Calculations on Rb3ClBr2 [P-3m1] with r2SCAN yield a shear modulus (Hill average) of 7.45 GPa, a Young's modulus (Hill average) of 19.15 GPa, an elastic constant C11 of 24.37 GPa, an elastic constant C12 of 8.17 GPa and an elastic constant C13 of 12.01 GPa.
Calculations on Pt₂Ag₃ intermetallic [No. 139] (in the Pt₂Pd₃ lattice) with MACE-MPA-0 (machine-learned potential) yield a shear modulus (Hill average) of 64.46 GPa, a Young's modulus (Hill average) of 176.2 GPa, an elastic constant C11 of 339.8 GPa, an elastic constant C12 of 124.4 GPa, an elastic constant C13 of 196.9 GPa and an elastic constant C33 of 264.1 GPa.
With PET-OMat-S (machine-learned potential), we obtain for Cd₂Hg₂SeTe₃ [No. 8] a shear modulus (Hill average) of 13.26 GPa, a Young's modulus (Hill average) of 35.39 GPa, a highest zone-centre vibration of the computed cell of 152.8 cm⁻¹, an energy relative to the Amm2 order of -0.720 meV/atom, a Poisson's ratio (Hill average) of 0.334 and a longitudinal speed of sound in a polycrystal of 2.877 km/s.
Calculations on Mg2ZrGeO6 [R3] with MACE-MPA-0 (machine-learned potential) yield a shear modulus (Hill average) of 90.51 GPa, a Young's modulus (Hill average) of 230.4 GPa, an elastic constant C11 of 297.9 GPa, an elastic constant C12 of 113.5 GPa, an elastic constant C13 of 102.5 GPa and an elastic constant C33 of 288.5 GPa.
With vdW-DF-C09, we obtain for CsNbS2 [P-6m2] a shear modulus (Hill average) of 49.44 GPa, a Young's modulus (Hill average) of 123.3 GPa, an elastic constant C11 of 141.9 GPa, an elastic constant C12 of 53.26 GPa and an elastic constant C13 of 36.51 GPa.
With MACE-MPA-0 (machine-learned potential), we obtain for the zirconium chromium boride ZrCr₂B₄ [No. 71] a shear modulus (Hill average) of 173.8 GPa, a Young's modulus (Hill average) of 429.6 GPa, a Poisson's ratio (Hill average) of 0.236, a longitudinal speed of sound in a polycrystal of 9.101 km/s, a transverse speed of sound in a polycrystal of 5.352 km/s and an elastic Debye temperature of 839.1 K.
With PET-OMat-S (machine-learned potential), we obtain for Cu₇Ru intermetallic [No. 225] a shear modulus (Hill average) of 48.50 GPa, a Young's modulus (Hill average) of 131.7 GPa, an elastic constant C11 of 243.9 GPa, an elastic constant C12 of 81.34 GPa, an elastic constant C13 of 139.3 GPa and an elastic constant C33 of 184.4 GPa.
Calculations on LuHOSe [P21/m] with PBEsol yield a shear modulus (Hill average) of 28.88 GPa, a Young's modulus (Hill average) of 76.28 GPa, a Poisson's ratio (Hill average) of 0.321, a longitudinal speed of sound in a polycrystal of 3.880 km/s and a transverse speed of sound in a polycrystal of 1.993 km/s.
Calculations on PbSiOSe2 [P212121] with SevenNet-0 (machine-learned potential) yield a shear modulus (Hill average) of 10.05 GPa, a Young's modulus (Hill average) of 26.57 GPa, a Poisson's ratio (Hill average) of 0.322, a longitudinal speed of sound in a polycrystal of 2.699 km/s, a transverse speed of sound in a polycrystal of 1.383 km/s and an elastic Debye temperature of 156.0 K.
Calculations on Fe₃Cu intermetallic [No. 221] with PBEsol (remark: doubtful) yield a shear modulus (Hill average) of 83.19 GPa, a Young's modulus (Hill average) of 214.5 GPa, a Poisson's ratio (Hill average) of 0.289, a longitudinal speed of sound in a polycrystal of 5.640 km/s, a transverse speed of sound in a polycrystal of 3.070 km/s and an elastic Debye temperature of 460.3 K.
With PET-OMat-S (machine-learned potential), we obtain for the tungsten selenide W₃Se₄ [No. 176] a shear modulus (Hill average) of 40.46 GPa, a Young's modulus (Hill average) of 100.9 GPa, an elastic constant C11 of 110.7 GPa, an elastic constant C12 of 28.37 GPa, an elastic constant C13 of 46.77 GPa and an elastic constant C33 of 141.9 GPa.
Calculations on Ba₃GeO [No. 221] with PBEsol yield a shear modulus (Hill average) of 27.51 GPa, a Young's modulus (Hill average) of 67.76 GPa, an elastic constant C11 of 85.04 GPa, an elastic constant C12 of 20.58 GPa, an elastic constant C44 of 24.75 GPa and a Poisson's ratio (Hill average) of 0.232.
Calculations on Ru₇Ni intermetallic [No. 225] with r2SCAN yield a shear modulus (Hill average) of 184.0 GPa, a Young's modulus (Hill average) of 463.0 GPa, an elastic constant C11 of 502.4 GPa, an elastic constant C12 of 227.3 GPa, an elastic constant C44 of 223.6 GPa and a Poisson's ratio (Hill average) of 0.258.
Calculations on Mn₇LiCu₄ intermetallic [No. 25] with SevenNet-0 (machine-learned potential) yield a shear modulus (Hill average) of 53.05 GPa, a Young's modulus (Hill average) of 140.9 GPa, a Poisson's ratio (Hill average) of 0.328, a longitudinal speed of sound in a polycrystal of 5.138 km/s, a transverse speed of sound in a polycrystal of 2.601 km/s and an elastic Debye temperature of 385.7 K.
Calculations on Cu₅CoPd₃Pt intermetallic [No. 25] with MACE-MPA-0 (machine-learned potential) yield a shear modulus (Hill average) of 43.79 GPa, a Young's modulus (Hill average) of 119.5 GPa, a Poisson's ratio (Hill average) of 0.364, a longitudinal speed of sound in a polycrystal of 4.315 km/s, a transverse speed of sound in a polycrystal of 1.993 km/s and an elastic Debye temperature of 281.3 K.
Calculations on Al₂Pt₃Cu₂ intermetallic [No. 160] with EAM (force field) (remark: doubtful: it relaxed to a cell whose proportions differ from the given one's by over 8%) yield a shear modulus (Hill average) of 44.96 GPa, a Young's modulus (Hill average) of 122.9 GPa, an elastic constant C11 of 252.0 GPa, an elastic constant C12 of 140.4 GPa, an elastic constant C13 of 112.3 GPa and an elastic constant C33 of 184.0 GPa.